PBEsol gives Fe₄Hf₅Ge in P4/mmm, tetragonal a density of states within about 0.2 eV of the Fermi energy of 0.493 states/eV per atom.
r²SCAN gives TiNb2Si2 in P4/mbm (-1.5% biaxial strain in the (001) plane) a density of states within about 0.2 eV of the Fermi energy of 0.250 states/eV per atom, a strain energy of 9.129 meV per atom and an average of the two in-plane principal stresses (tension taken as positive) of -6.164 GPa.